compound  space group  theory  result
ZrRuSi  Pnma, No. 62  PET-OMAD-S (machine-learned potential)  Voigt–Reuss–Hill shear modulus 73.01 GPa; Young's modulus (Voigt–Reuss–Hill average) 192.5 GPa; ν (Hill average) 0.318; polycrystalline longitudinal sound velocity 5.952 km/s; speed of sound (shear waves, polycrystal) 3.074 km/s; Debye temperature derived from elastic moduli 408.4 K
Cu4TiTe4  I-42m, No. 121  PET-OMAD-S (machine-learned potential)  Voigt–Reuss–Hill shear modulus 23.90 GPa; Young's modulus (Voigt–Reuss–Hill average) 63.17 GPa; C11 79.09 GPa; C12 44.61 GPa; C13 48.96 GPa; C33 90.86 GPa
In6P3AsSb2  P3m1  PET-OMAD-S (machine-learned potential)  Voigt–Reuss–Hill shear modulus 22.60 GPa; Young's modulus (Voigt–Reuss–Hill average) 59.27 GPa; C11 85.13 GPa; C12 36.45 GPa; C13 32.88 GPa; C33 97.19 GPa
MgScTa  P3m1, No. 156  PET-MAD-S 1.6 (machine-learned potential)  Voigt–Reuss–Hill shear modulus 19.66 GPa; Young's modulus (Voigt–Reuss–Hill average) 54.05 GPa; C11 134.3 GPa; C12 62.59 GPa; C13 25.56 GPa; C33 153.1 GPa
Ru5Cu  P-62m, No. 189  PET-MAD-S 1.6 (machine-learned potential)  Voigt–Reuss–Hill shear modulus 132.6 GPa; Young's modulus (Voigt–Reuss–Hill average) 341.4 GPa; C11 454.1 GPa; C12 197.3 GPa; C13 144.3 GPa; C33 524.9 GPa
Ba2Sr2AsSbBr2  P2/m, No. 10  PBEsol  Voigt–Reuss–Hill shear modulus 15.14 GPa; Young's modulus (Voigt–Reuss–Hill average) 38.04 GPa; highest Gamma-point phonon wavenumber of the calculated cell 143.0 1/cm; excess enthalpy over a mechanical mixture of P2/m Sr4AsSbBr2 and P2/m Ba4AsSbBr2 17.43 meV/atom; ν (Hill average) 0.256; polycrystalline longitudinal sound velocity 3.180 km/s
BaSrZnMoO6  F-43m  PBEsol  Voigt–Reuss–Hill shear modulus 65.60 GPa; Young's modulus (Voigt–Reuss–Hill average) 171.1 GPa; C11 215.0 GPa; C12 111.0 GPa; C44 76.65 GPa
NiRhSi4  P4/mmm  PBEsol  Voigt–Reuss–Hill shear modulus 49.95 GPa; Young's modulus (Voigt–Reuss–Hill average) 136.7 GPa; highest Gamma-point phonon wavenumber of the calculated cell 427.9 1/cm; excess enthalpy over a mechanical mixture of Fm-3m NiSi2 and Fm-3m RhSi2 -25.39 meV/atom; ν (Hill average) 0.368; polycrystalline longitudinal sound velocity 6.626 km/s
Sc2NbB6  P6/mmm, No. 191  PET-OMAD-S (machine-learned potential)  Voigt–Reuss–Hill shear modulus 202.4 GPa; Young's modulus (Voigt–Reuss–Hill average) 455.1 GPa; C11 515.5 GPa; C12 34.52 GPa; C13 98.67 GPa; C33 336.8 GPa
Y2LuF3Br6  C2/m, No. 12  HSE06+D3(BJ)  Voigt–Reuss–Hill shear modulus 17.10 GPa; Young's modulus (Voigt–Reuss–Hill average) 42.35 GPa; highest Gamma-point phonon wavenumber of the calculated cell 517.6 1/cm; excess enthalpy over a mechanical mixture of Immm YFBr2 and Immm LuFBr2 0.055 meV/atom; ν (Hill average) 0.239
SrGaSb  P3m1, No. 156  PET-OMAD-S (machine-learned potential)  Voigt–Reuss–Hill shear modulus 19.57 GPa; Young's modulus (Voigt–Reuss–Hill average) 50.02 GPa; C11 71.34 GPa; C12 25.54 GPa; C13 28.07 GPa; C33 42.22 GPa
CsKPdICl3  Pm  PBEsol  Voigt–Reuss–Hill shear modulus 6.15 GPa; Young's modulus (Voigt–Reuss–Hill average) 15.65 GPa; highest Gamma-point phonon wavenumber of the calculated cell 327.8 1/cm; excess enthalpy over a mechanical mixture of Pmmm CsKPdCl4 and Pmmm CsKPdI4 2.711 meV/atom; ν (Hill average) 0.273; polycrystalline longitudinal sound velocity 2.367 km/s
Ba2ZnO2Br2  C2/m  MACE-MPA-0 (machine-learned potential)  Voigt–Reuss–Hill shear modulus 11.54 GPa; Young's modulus (Voigt–Reuss–Hill average) 30.82 GPa; highest Gamma-point phonon wavenumber of the calculated cell 669.6 1/cm; ν (Hill average) 0.335; polycrystalline longitudinal sound velocity 3.100 km/s; speed of sound (shear waves, polycrystal) 1.545 km/s
NaMg2InSe4  I-42m, No. 121  vdW-DF3-opt2  Voigt–Reuss–Hill shear modulus 10.96 GPa; Young's modulus (Voigt–Reuss–Hill average) 30.04 GPa; C11 51.23 GPa; C12 33.49 GPa; C13 35.22 GPa; C33 41.24 GPa
Ca4PdPtAu2P4  Imm2  PET-OMat-S (machine-learned potential)  Voigt–Reuss–Hill shear modulus 31.01 GPa; Young's modulus (Voigt–Reuss–Hill average) 81.88 GPa; highest Gamma-point phonon wavenumber of the calculated cell 340.7 1/cm; excess enthalpy over a mechanical mixture of P-6m2 Ca2PdAuP2 and P-6m2 Ca2PtAuP2 -1.294 meV/atom; ν (Hill average) 0.320; polycrystalline longitudinal sound velocity 4.239 km/s
Sc2AuCuGe2  P3m1, No. 156  PET-OMAD-S (machine-learned potential)  Voigt–Reuss–Hill shear modulus 58.43 GPa; Young's modulus (Voigt–Reuss–Hill average) 148.6 GPa; C11 198.6 GPa; C12 104.5 GPa; C13 53.47 GPa; C33 169.4 GPa